When BaSrRhGe (R3m) is calculated with DFT (PBEsol), the formation energy is -0.5 eV per atom.
We ran vdW-DF3-opt1 on ZrTa<sub>5</sub>Nb<sub>4</sub> (P4/mmm) (remark: doubtful: it includes the strain energy of another functional's geometry) and found that its formation energy is 0.0 eV per atom.
When BaMgAsH (P3m1) is calculated with r2SCAN+D3(BJ) (remark: doubtful: it includes the strain energy of another functional's geometry), the formation energy is -1.0 eV per atom.
We ran r2SCAN+D3(BJ) on RhAuGa<sub>3</sub> (C2/m) and found that its formation energy is -0.3 eV per atom.
We ran HSE06 hybrid DFT on Cr<sub>3</sub>CN (Cmcm) (remark: doubtful: it includes the strain energy of another functional's geometry) and found that its formation energy is 0.4 eV per atom.
When La2Ir2Al2Ga (C2/m) is calculated with PET-OMAD-S (machine-learned potential), the formation energy is -0.8 eV per atom.
We ran DFT (PBEsol) on Tl<sub>2</sub>ZnSnSe<sub>4</sub> (I-42m) and found that its formation energy is -0.4 eV per atom.
We ran SevenNet-0 (machine-learned potential) on YBi<sub>2</sub>ScO<sub>6</sub> (P1) and found that its formation energy is -2.4 eV per atom.
We ran AM05 on Mg<sub>3</sub>Pb<sub>4</sub>S<sub>3</sub>Se<sub>4</sub> (R3m) and found that its formation energy is -0.8 eV per atom.
When YAgIn<sub>5</sub> (P4/mmm) is calculated with DFT-LDA (remark: doubtful: it includes the strain energy of another functional's geometry), the formation energy is -0.3 eV per atom.
We ran r2SCAN meta-GGA on Y<sub>2</sub>SnS (I4<sub>1</sub>/amd) and found that its formation energy is -1.6 eV per atom.
When Ba2AuCuAs2 (P-6m2) is calculated with HSE06 hybrid DFT (remark: doubtful: it includes the strain energy of another functional's geometry), the formation energy is -1.0 eV per atom.